Relaxed structures from a DFT study of W on Ga's site near the interface of amorphous Al2O3 on amorphous InGaZnO4

They can include metastable forms and reference structures, such as a clean host or a free molecule. Learned potentials proposed many of the starting structures, and made any amorphous part.

A periodic cell (Al52Ga19In20O158WZn20, charge +3), relaxed in r2SCAN:
270
Lattice="11 0 0 0 11 0 0 0 25.6374" pbc="T T T"
O 7.621 9.351 0.023
O 0.215 9.816 0.158
W 8.066 3.707 0.375
In 2.837 4.029 0.53
Zn 3.536 0.593 0.635
O 5.781 7.52 0.79
Zn 6.479 10.634 0.755
In 9.377 8.947 1.017
O 6.181 3.047 1.103
In 3.638 7.713 1.075
O 1.494 7.783 1.095
O 7.705 5.311 1.221
O 4.024 5.522 1.3
In 0.271 6.16 1.286
Ga 5.842 5.814 1.472
O 3.316 9.864 1.559
O 0.277 0.784 1.695
O 3.006 2.249 1.65
Zn 0.267 2.689 1.678
O 9.105 3.009 1.66
Zn 1.437 9.762 1.78
O 5.529 0.239 2.248
O 0.816 4.386 2.26
O 9.705 7.289 2.46
Ga 5.947 1.985 2.568
O 8.821 10.277 2.616
O 4.33 7.765 3.12
Ga 10.353 0.135 3.16
O 6.294 5.741 3.264
Zn 8.356 5.957 3.268
Ga 2.957 2.004 3.488
O 0.448 9.601 3.487
In 4.279 9.893 3.512
O 1.123 6.628 3.565
O 7.38 1.787 3.652
Zn 8.945 2.811 3.724
O 4.74 2.61 3.863
Ga 10.794 7.86 3.942
Ga 1.312 4.794 4.044
O 2.874 0.315 4.139
Zn 5 4.663 4.247
O 9.278 4.565 4.28
Zn 2.92 7.083 4.268
O 10.172 1.428 4.42
O 1.693 2.941 4.388
In 7.616 10.845 4.439
O 6.073 9.491 4.507
O 3.179 5.151 4.61
In 6.026 7.452 4.555
Zn 1.609 10.087 5.045
O 7.973 6.931 5.125
O 3.002 8.768 5.191
Ga 5.663 2.323 5.635
O 6.266 4.064 5.607
Zn 0.158 2.662 5.69
O 10.717 7.974 5.723
O 8.977 10.118 5.824
O 0.779 4.804 5.893
O 6.67 0.896 6.057
In 8.316 4.957 6.079
O 5.028 6.722 6.224
In 2.72 3.985 6.423
O 4.053 2.244 6.558
Zn 0.325 6.44 6.792
In 8.799 8.206 6.758
O 0.976 10.643 6.789
In 3.885 8.233 7.033
Zn 2.747 0.803 7.13
O 9.681 2.529 7.085
In 9.932 0.393 7.163
O 1.456 2.442 7.215
O 4.189 10.319 7.406
Zn 5.65 5.342 7.507
O 9.464 6.218 7.456
O 1.81 7.54 7.64
O 7.01 8.743 7.795
In 6.36 10.779 7.792
O 7.426 4.447 7.889
Ga 0.909 9.152 7.914
O 3.968 4.439 8.013
O 8.334 0.348 8.528
O 10.169 8.911 8.481
O 5.997 1.873 8.626
In 8.016 2.544 8.577
Ga 4.326 2.671 8.572
In 0.217 3.061 8.812
O 3.289 1.123 9.114
Zn 8.553 5.525 9.113
O 4.206 8.255 9.134
O 10.841 0.983 9.274
Ga 3.865 10.141 9.342
O 5.923 6.062 9.36
O 1.95 9.688 9.389
Zn 2.26 7.517 9.637
O 9.447 3.82 9.668
In 6.328 8.117 9.686
O 5.667 10.385 9.926
Zn 1.563 0.503 9.971
O 1.657 3.925 10
Ga 9.99 7.964 10.123
O 8.321 7.111 10.239
O 4.5 3.377 10.404
Ga 4.704 5.238 10.435
O 0.467 6.941 10.398
In 9.294 0.217 10.517
Zn 5.964 1.376 10.567
O 7.883 1.778 10.694
O 3.189 6.336 10.824
Ga 2.822 3.01 11.186
O 9.748 9.377 11.326
O 2.062 1.402 11.554
In 1.196 5.353 11.632
In 9.134 3.067 11.736
O 3.455 9.334 11.753
Zn 7.499 6.397 12.007
Ga 4.25 7.477 11.991
O 5.96 8.41 11.989
O 5.412 5.89 12.09
O 5.147 1.214 12.268
O 10.977 3.669 12.288
Zn 5.088 10.298 12.318
O 10.054 1.027 12.439
O 8.102 4.677 12.458
O 2.78 4.171 12.586
Ga 0.856 1.275 12.897
Ga 9.83 8.954 13.148
Ga 2.312 9.126 13.228
O 8.35 7.772 13.293
O 0.571 8.3 13.398
Zn 4.316 4.831 13.458
O 3.228 7.379 13.49
Ga 5.956 2.019 13.661
O 7.823 2.212 13.728
O 0.553 5.648 13.652
O 1.537 10.779 13.74
Ga 6.731 8.463 13.81
O 5.871 3.817 14.027
O 6.302 10.222 14.036
Al 0.06 4.015 14.082
Al 7.72 4.1 14.078
O 0.751 2.364 14.336
O 9.546 10.019 14.616
Al 0.665 7.033 14.652
In 9.328 1.122 14.771
O 9.414 3.829 14.841
O 3.134 9.295 15.041
O 7.451 5.615 15.051
O 5.72 7.638 15.216
O 4.114 5.727 15.314
Al 3.637 7.558 15.295
O 5.34 1.467 15.353
Al 1.947 10.52 15.461
O 10.248 7.326 15.646
Al 6.205 10.956 15.641
O 3.062 3.408 15.734
Al 5.806 5.754 15.813
O 1.986 6.806 15.759
Al 1.399 2.52 16.035
O 0.683 4.263 15.976
Al 2.461 5.062 16.043
Al 8.675 6.562 15.969
O 7.838 0.366 16.201
O 2.264 1.014 16.249
Al 9.856 9.066 16.159
Al 4.613 2.809 16.33
O 8.168 8.293 16.288
O 0.553 9.742 16.268
O 10.521 1.894 16.522
Al 9.812 3.608 16.637
O 5.732 4.157 16.747
O 5.555 9.788 16.774
Al 6.516 8.25 16.9
O 8.074 2.888 17.217
O 8.965 5.221 17.151
O 3.968 7.706 17.272
O 6.644 6.423 17.363
Al 7.279 4.419 17.555
Al 7.891 1.225 17.734
O 2.531 5.199 17.828
Al 4.22 9.348 17.825
O 2.809 10.264 17.755
O 4.314 2.009 17.865
O 1.56 2.6 18.023
Al 1.088 9.676 17.952
Al 2.686 1.115 18.083
Al 2.714 6.891 18.263
O 10.135 9.159 18.287
O 10.363 3.58 18.438
O 1.391 8.034 18.446
O 6.485 0.593 18.624
Al 10.875 1.813 18.555
Al 1.175 4.308 18.646
O 9.291 0.872 18.738
O 6.743 8.544 18.685
O 0.838 0.218 18.788
O 0.19 5.828 18.84
Al 9.501 5.13 19.059
Al 7.231 6.845 19.101
Al 10.722 7.538 19.078
O 7.521 4.814 19.275
O 8.984 6.914 19.254
Al 5.126 1.586 19.397
Al 9.487 10.314 19.528
O 4.579 9.4 19.632
Al 6.396 10.026 19.738
O 3.39 0.991 19.853
O 3.427 6.739 19.9
O 5.96 6.432 20.308
O 0.385 1.912 20.394
O 6 2.898 20.378
O 1.796 4.223 20.407
O 8.019 10.142 20.439
Al 0.944 0.208 20.652
Al 6.264 4.693 20.691
Al 4.835 7.793 20.673
O 9.907 4.763 20.767
O 0.142 7.685 20.811
O 2.117 9.81 20.813
O 5.635 0.422 20.879
Al 3.764 10.575 20.879
Al 2.922 5.468 21.034
O 10.44 10.318 20.98
Al 1.069 3.006 21.523
Al 10.988 6.049 21.5
O 6.186 8.798 21.469
Al 6.63 1.784 21.678
O 4.37 4.641 21.733
Al 1.71 8.211 21.681
O 3.607 8.147 21.978
Al 7.649 9.541 22.049
O 1.71 6.273 22.05
Al 9.103 4.183 22.222
O 7.343 4.877 22.15
O 8.302 2.389 22.286
O 0.961 0.421 22.479
O 2.517 2.535 22.558
O 3.83 10.985 22.701
O 10.884 3.552 22.755
Al 10.618 10.134 22.761
Al 4.08 3.31 22.864
O 9.882 5.962 22.887
O 9.078 8.948 22.92
O 7.165 0.111 22.984
O 5.53 2.225 23.026
O 0.777 8.788 23.215
Al 2.395 0.86 23.281
Al 6.672 5.666 23.597
Al 4.195 8.048 23.596
Al 5.384 10.976 23.589
Al 8.485 1.226 23.655
Al 9.376 7.368 23.749
O 5.327 6.745 23.828
O 9.94 0.333 24.062
O 5.41 9.274 24.167
O 7.747 6.949 24.262
Al 0.081 3.879 24.456
O 4.072 3.368 24.645
O 6.603 4.295 24.703
O 2.879 8.088 24.721
O 9.341 4.233 24.843
Al 5.736 2.617 24.908
Al 6.528 8.069 24.937
O 2.079 0.549 24.953
O 7.685 2.02 25.028
Al 1.085 8.37 24.959
O 5.264 0.81 25.18
O 10.368 7.472 25.244
O 1.168 4.997 25.277
Al 0.314 0.627 25.404
O 0.262 2.42 25.363

A periodic cell (Al52Ga19In20O158WZn20, charge +1, net moment 2 μB), relaxed in r2SCAN:
270
Lattice="11 0 0 0 11 0 0 0 25.6374" pbc="T T T"
O 7.623 9.428 0.132
O 0.267 9.854 0.201
W 8.194 3.636 0.428
In 2.639 3.972 0.51
Zn 3.512 0.513 0.687
O 5.725 7.323 0.656
Zn 6.563 10.79 0.817
O 6.224 3.065 1.121
Ga 5.749 5.49 1.059
In 3.578 7.564 1.096
O 1.404 7.675 1.087
In 9.421 9.025 1.094
O 8.977 5.212 1.166
In 0.008 6.095 1.171
O 3.91 5.415 1.266
O 3.082 2.214 1.618
O 3.32 9.761 1.575
O 0.328 0.839 1.748
O 9.029 2.641 1.702
Zn 0.121 2.744 1.745
Zn 1.446 9.62 1.825
O 0.915 4.41 2.17
O 5.497 0.28 2.256
O 9.715 7.432 2.524
Ga 5.907 2.023 2.587
O 8.812 10.419 2.608
O 6.438 5.548 2.828
Zn 8.469 5.844 3.083
O 4.355 7.677 3.1
Ga 10.388 0.178 3.192
Ga 2.931 1.992 3.443
O 0.457 9.627 3.516
In 4.292 9.842 3.513
O 1.153 6.647 3.647
Zn 8.903 2.759 3.743
O 7.253 1.849 3.794
O 4.691 2.648 3.847
Zn 5.068 4.672 4.006
Ga 1.362 4.806 3.98
Ga 10.817 7.869 3.979
O 2.921 0.319 4.139
O 9.371 4.503 4.249
O 1.647 2.934 4.307
Zn 2.955 7.056 4.319
In 6.096 7.334 4.34
O 6.125 9.402 4.398
In 7.593 10.836 4.439
O 10.138 1.397 4.519
O 3.251 5.113 4.55
O 8.003 6.867 5.008
Zn 1.648 10.113 5.047
O 3.044 8.786 5.161
O 6.275 4.133 5.486
Ga 5.731 2.358 5.554
Zn 0.171 2.757 5.671
O 10.741 8.009 5.767
O 8.951 10.09 5.811
O 0.852 4.816 5.869
In 8.335 4.948 5.999
O 6.661 0.889 6.074
O 5.101 6.752 6.123
In 2.796 4.007 6.381
O 4.129 2.278 6.547
In 8.788 8.185 6.728
Zn 0.351 6.435 6.766
O 0.991 10.66 6.784
In 3.971 8.243 6.986
In 9.944 0.426 7.056
Zn 2.78 0.839 7.094
O 9.721 2.565 7.09
O 1.509 2.471 7.181
Zn 5.678 5.361 7.413
O 9.463 6.208 7.412
O 4.221 10.335 7.384
O 1.854 7.546 7.615
O 7.428 4.422 7.815
O 7.026 8.752 7.804
In 6.393 10.793 7.809
Ga 0.916 9.147 7.881
O 4.01 4.468 8.016
O 8.385 0.364 8.494
Ga 4.364 2.68 8.541
O 10.188 8.888 8.487
In 8.045 2.549 8.558
O 6.029 1.876 8.651
In 0.239 3.076 8.776
O 3.309 1.14 9.093
Zn 8.527 5.526 9.053
O 4.237 8.259 9.107
O 10.873 1.018 9.29
O 5.963 6.057 9.31
Ga 3.876 10.15 9.296
O 1.972 9.692 9.367
Zn 2.28 7.516 9.599
O 9.454 3.841 9.658
In 6.346 8.11 9.679
Zn 1.59 0.512 9.953
O 1.661 3.925 10.007
O 5.657 10.396 9.953
Ga 10.009 7.95 10.114
O 8.339 7.09 10.239
O 4.514 3.379 10.395
Ga 4.717 5.244 10.364
O 0.496 6.943 10.415
In 9.332 0.209 10.485
Zn 5.979 1.402 10.578
O 7.91 1.763 10.695
O 3.208 6.336 10.795
Ga 2.838 3.009 11.174
O 9.757 9.367 11.326
O 2.083 1.398 11.562
In 1.204 5.344 11.63
In 9.152 3.073 11.706
O 3.448 9.315 11.768
O 5.426 5.882 12.048
Zn 7.513 6.379 11.988
Ga 4.249 7.469 11.975
O 5.956 8.409 11.995
O 5.154 1.215 12.278
O 10.985 3.653 12.301
Zn 5.101 10.295 12.26
O 10.059 1.016 12.469
O 8.117 4.664 12.474
O 2.787 4.167 12.584
Ga 0.867 1.274 12.899
Ga 9.823 8.946 13.141
Ga 2.313 9.113 13.237
O 8.343 7.762 13.296
Zn 4.333 4.845 13.426
O 0.567 8.293 13.419
O 3.242 7.353 13.489
Ga 5.948 2.016 13.678
O 0.544 5.636 13.657
O 7.811 2.204 13.759
Ga 6.719 8.454 13.805
O 1.537 10.771 13.755
O 5.869 3.819 14.035
O 6.302 10.213 14.043
Al 0.054 4.003 14.095
Al 7.725 4.086 14.088
O 0.755 2.357 14.351
O 9.536 9.998 14.624
Al 0.654 7.017 14.66
In 9.331 1.106 14.762
O 9.412 3.823 14.863
O 7.451 5.599 15.068
O 3.119 9.271 15.05
O 5.717 7.621 15.223
O 4.11 5.708 15.325
Al 3.636 7.537 15.296
O 5.333 1.456 15.371
Al 1.936 10.5 15.477
Al 6.205 10.943 15.647
O 10.239 7.302 15.663
O 3.053 3.394 15.76
Al 5.802 5.726 15.82
O 1.982 6.792 15.756
O 0.677 4.258 15.991
Al 8.666 6.539 16.002
Al 1.388 2.51 16.054
Al 2.453 5.051 16.054
O 7.836 0.355 16.212
Al 9.845 9.045 16.16
O 2.246 0.997 16.265
O 8.164 8.274 16.317
O 0.538 9.721 16.285
Al 4.599 2.788 16.355
O 10.509 1.891 16.536
Al 9.791 3.599 16.665
O 5.721 4.136 16.766
O 5.547 9.774 16.777
Al 6.504 8.231 16.912
O 8.058 2.874 17.249
O 8.946 5.204 17.185
O 3.96 7.695 17.28
O 6.624 6.404 17.378
Al 7.259 4.403 17.596
Al 7.88 1.206 17.752
O 2.5 5.203 17.84
Al 4.218 9.335 17.839
O 2.795 10.235 17.757
O 4.295 1.984 17.885
O 1.547 2.595 18.028
Al 1.069 9.652 17.972
Al 2.66 1.091 18.102
Al 2.714 6.887 18.282
O 10.135 9.151 18.324
O 10.344 3.57 18.471
O 1.368 8.002 18.457
O 6.469 0.573 18.633
Al 10.867 1.806 18.57
O 9.288 0.859 18.747
Al 1.154 4.3 18.669
O 6.717 8.526 18.697
O 0.841 0.214 18.785
O 0.158 5.802 18.926
Al 9.461 5.104 19.144
Al 7.205 6.825 19.128
Al 10.697 7.521 19.117
O 7.485 4.813 19.313
O 8.958 6.906 19.269
Al 5.112 1.571 19.422
O 4.562 9.393 19.643
Al 9.483 10.312 19.556
Al 6.379 10.01 19.76
O 3.368 0.966 19.871
O 3.434 6.738 19.911
O 0.408 1.913 20.388
O 5.987 2.888 20.381
O 1.807 4.206 20.399
O 5.96 6.434 20.362
O 8.009 10.133 20.445
Al 0.95 0.214 20.659
Al 4.821 7.787 20.718
Al 6.208 4.683 20.77
O 0.106 7.688 20.845
O 2.09 9.803 20.811
O 5.621 0.423 20.893
O 9.797 4.773 20.864
Al 3.747 10.547 20.903
Al 2.909 5.461 21.028
O 10.438 10.352 21.002
Al 1.115 2.988 21.526
Al 10.946 6.037 21.545
O 6.168 8.822 21.467
Al 6.6 1.795 21.701
O 4.353 4.598 21.663
Al 1.679 8.217 21.706
O 1.7 6.278 22.035
O 3.579 8.195 21.993
Al 7.632 9.555 22.061
O 8.284 2.313 22.255
O 7.266 4.808 22.273
Al 9.064 4.154 22.401
O 0.98 0.454 22.484
O 2.562 2.543 22.577
O 10.954 3.574 22.707
O 3.835 10.978 22.718
Al 10.621 10.186 22.791
Al 4.097 3.364 22.911
O 9.875 6.039 22.941
O 9.081 9.023 22.915
O 7.114 0.066 23.032
O 5.558 2.327 23.059
O 0.774 8.825 23.234
Al 2.415 0.88 23.3
Al 6.632 5.732 23.647
O 5.11 6.499 23.61
Al 4.153 7.919 23.613
Al 5.36 10.85 23.628
Al 8.443 1.228 23.674
Al 9.328 7.451 23.741
O 9.933 0.375 24.101
O 7.638 7.119 24.159
O 5.382 9.155 24.174
Al 10.978 3.861 24.413
O 9.161 4.02 24.423
O 4.106 3.408 24.699
O 2.844 8.043 24.743
O 2.087 0.591 24.968
O 7.533 2.018 24.97
Al 5.708 2.526 24.962
Al 1.052 8.357 24.981
O 6.613 4.689 25.116
Al 6.576 8.192 25.072
O 5.213 0.743 25.176
O 1.039 5.02 25.185
O 10.279 7.593 25.232
O 0.259 2.465 25.407
Al 0.344 0.668 25.477

A periodic cell (Al52Ga19In20O158WZn20, charge +2, net moment 1 μB), relaxed in r2SCAN:
270
Lattice="11 0 0 0 11 0 0 0 25.6374" pbc="T T T"
O 7.621 9.421 0.141
O 0.263 9.859 0.214
W 8.204 3.646 0.428
In 2.652 3.98 0.505
Zn 3.507 0.52 0.672
O 5.736 7.333 0.677
Zn 6.54 10.784 0.786
O 6.229 3.078 1.129
Ga 5.755 5.499 1.061
In 3.587 7.57 1.09
O 1.411 7.682 1.095
In 9.421 9.029 1.087
O 8.987 5.221 1.188
In 0.012 6.102 1.163
O 3.917 5.419 1.28
O 3.084 2.219 1.615
O 3.333 9.772 1.576
O 0.34 0.85 1.746
O 9.038 2.645 1.7
Zn 0.13 2.754 1.731
Zn 1.458 9.63 1.817
O 0.911 4.417 2.182
O 5.524 0.275 2.264
O 9.724 7.445 2.526
Ga 5.926 2.02 2.583
O 8.835 10.411 2.623
O 6.441 5.563 2.84
Zn 8.48 5.849 3.083
O 4.362 7.686 3.1
Ga 10.406 0.187 3.187
Ga 2.944 1.996 3.437
O 0.478 9.638 3.516
In 4.31 9.849 3.506
Zn 8.914 2.766 3.732
O 1.163 6.654 3.658
O 7.268 1.849 3.794
O 4.706 2.647 3.841
Zn 5.073 4.668 3.999
Ga 1.373 4.813 3.98
Ga 10.831 7.884 3.97
O 2.938 0.322 4.134
O 1.679 2.943 4.324
O 9.363 4.507 4.261
Zn 2.964 7.064 4.317
In 6.099 7.336 4.327
O 6.141 9.401 4.396
In 7.606 10.839 4.433
O 10.155 1.411 4.507
O 3.261 5.121 4.548
O 8.001 6.875 5.003
Zn 1.669 10.122 5.042
O 3.059 8.792 5.159
Ga 5.735 2.354 5.549
O 6.278 4.13 5.484
Zn 0.176 2.753 5.668
O 10.736 8.013 5.757
O 8.961 10.105 5.815
O 0.856 4.815 5.867
In 8.324 4.959 5.997
O 6.661 0.883 6.064
O 5.114 6.758 6.115
In 2.799 3.988 6.361
O 4.133 2.268 6.538
Zn 0.352 6.439 6.749
In 8.794 8.194 6.722
O 0.998 10.657 6.774
In 3.985 8.248 6.979
In 9.959 0.419 7.08
Zn 2.79 0.836 7.101
O 9.728 2.554 7.09
O 1.51 2.464 7.178
Zn 5.674 5.364 7.415
O 9.463 6.214 7.4
O 4.224 10.335 7.378
O 1.86 7.548 7.598
O 7.434 4.427 7.811
O 7.032 8.749 7.793
In 6.399 10.793 7.802
Ga 0.928 9.146 7.873
O 4.009 4.464 7.986
O 8.387 0.364 8.494
Ga 4.371 2.686 8.537
O 10.196 8.896 8.47
O 6.036 1.882 8.641
In 8.051 2.554 8.558
In 0.247 3.07 8.777
O 3.323 1.138 9.089
Zn 8.537 5.529 9.052
O 4.244 8.258 9.094
O 10.885 1.002 9.26
O 5.962 6.062 9.303
Ga 3.886 10.146 9.297
O 1.979 9.693 9.355
O 9.463 3.841 9.649
Zn 2.288 7.509 9.583
In 6.352 8.116 9.677
O 5.68 10.39 9.919
Zn 1.602 0.508 9.953
O 1.663 3.937 9.993
Ga 10.014 7.96 10.104
O 8.344 7.1 10.222
O 4.515 3.393 10.379
Ga 4.729 5.254 10.378
O 0.496 6.944 10.387
In 9.343 0.222 10.482
Zn 5.991 1.387 10.567
O 7.917 1.772 10.679
O 3.215 6.347 10.789
Ga 2.841 3.024 11.165
O 9.759 9.376 11.309
O 2.084 1.414 11.547
In 1.203 5.356 11.625
In 9.154 3.074 11.714
O 3.457 9.337 11.752
O 5.434 5.898 12.047
Zn 7.524 6.398 11.993
Ga 4.257 7.484 11.97
O 5.963 8.423 11.98
O 5.168 1.223 12.264
O 10.992 3.661 12.293
Zn 5.092 10.306 12.299
O 10.072 1.024 12.424
O 8.126 4.68 12.46
O 2.794 4.184 12.571
Ga 0.869 1.287 12.888
Ga 9.829 8.969 13.133
Ga 2.317 9.128 13.226
O 8.348 7.786 13.278
Zn 4.335 4.854 13.432
O 0.569 8.308 13.399
O 3.245 7.374 13.476
O 0.535 5.653 13.64
Ga 5.963 2.027 13.666
O 7.83 2.217 13.734
O 1.543 10.787 13.74
Ga 6.727 8.467 13.805
O 5.88 3.829 14.013
O 6.299 10.226 14.039
Al 0.053 4.019 14.092
Al 7.73 4.107 14.079
O 0.733 2.357 14.346
Al 0.651 7.033 14.646
O 9.541 10.024 14.612
In 9.337 1.131 14.777
O 9.409 3.837 14.858
O 3.124 9.29 15.036
O 7.453 5.624 15.052
O 5.719 7.64 15.216
O 4.115 5.726 15.313
Al 3.637 7.555 15.289
O 5.339 1.475 15.355
Al 1.941 10.517 15.467
O 10.238 7.322 15.648
Al 6.205 10.96 15.645
O 3.056 3.411 15.745
O 1.983 6.807 15.736
Al 5.807 5.75 15.816
Al 1.389 2.526 16.047
O 0.68 4.273 15.97
Al 2.454 5.068 16.045
Al 8.666 6.559 15.997
O 7.836 0.375 16.207
Al 9.848 9.065 16.153
O 2.25 1.015 16.254
Al 4.602 2.806 16.344
O 8.164 8.296 16.302
O 0.542 9.739 16.273
O 10.51 1.91 16.536
Al 9.791 3.617 16.663
O 5.727 4.154 16.751
O 5.548 9.791 16.774
Al 6.508 8.251 16.91
O 8.06 2.892 17.246
O 8.949 5.222 17.178
O 3.959 7.711 17.271
O 6.63 6.425 17.37
Al 7.26 4.42 17.592
O 2.798 10.253 17.747
Al 7.881 1.224 17.751
O 2.498 5.22 17.83
Al 4.219 9.351 17.835
O 4.3 2.002 17.874
O 1.551 2.612 18.019
Al 1.071 9.669 17.962
Al 2.665 1.109 18.093
Al 2.716 6.903 18.279
O 10.136 9.168 18.313
O 1.37 8.02 18.45
O 10.35 3.59 18.465
O 6.471 0.591 18.631
Al 10.87 1.822 18.566
O 9.29 0.876 18.744
Al 1.161 4.314 18.671
O 6.72 8.543 18.694
O 0.844 0.229 18.78
O 0.167 5.818 18.942
Al 9.466 5.121 19.14
Al 7.21 6.842 19.125
Al 10.702 7.54 19.114
O 7.486 4.831 19.308
O 8.963 6.922 19.262
Al 5.114 1.592 19.415
Al 9.484 10.327 19.55
O 4.565 9.41 19.64
Al 6.382 10.03 19.756
O 3.374 0.985 19.863
O 3.439 6.752 19.905
O 0.413 1.927 20.383
O 5.987 2.908 20.381
O 1.818 4.215 20.399
O 5.967 6.453 20.363
O 8.011 10.145 20.442
Al 0.951 0.228 20.654
Al 4.823 7.804 20.714
Al 6.214 4.702 20.768
O 0.106 7.712 20.843
O 2.097 9.82 20.813
O 5.626 0.443 20.893
O 9.798 4.785 20.86
Al 3.751 10.569 20.896
Al 2.913 5.478 21.028
O 10.439 10.366 20.997
Al 1.119 3 21.523
Al 10.947 6.055 21.529
O 6.165 8.839 21.475
Al 6.603 1.815 21.697
O 4.358 4.623 21.677
Al 1.681 8.231 21.703
O 1.698 6.292 22.029
O 3.581 8.196 21.995
Al 7.636 9.566 22.057
O 8.287 2.328 22.26
O 7.271 4.82 22.276
Al 9.072 4.165 22.393
O 0.977 0.469 22.482
O 2.564 2.555 22.582
O 10.952 3.578 22.706
O 3.837 10.99 22.715
Al 10.623 10.196 22.784
Al 4.1 3.376 22.909
O 9.887 6.046 22.938
O 9.085 9.033 22.915
O 7.121 0.075 23.037
O 5.562 2.338 23.062
O 0.777 8.838 23.238
Al 2.414 0.888 23.294
Al 6.642 5.742 23.65
Al 4.156 7.939 23.614
Al 5.365 10.864 23.618
Al 8.445 1.237 23.674
O 5.13 6.53 23.652
Al 9.338 7.46 23.735
O 9.935 0.382 24.108
O 7.654 7.122 24.168
O 5.381 9.175 24.188
Al 10.989 3.871 24.408
O 9.172 4.042 24.44
O 4.114 3.422 24.701
O 2.847 8.054 24.749
O 2.085 0.588 24.963
O 7.539 2.031 24.974
Al 5.715 2.539 24.96
Al 1.056 8.367 24.981
O 6.622 4.698 25.125
Al 6.572 8.187 25.065
O 5.215 0.755 25.177
O 1.05 5.025 25.192
O 10.284 7.6 25.235
O 0.271 2.474 25.402
Al 0.342 0.674 25.467
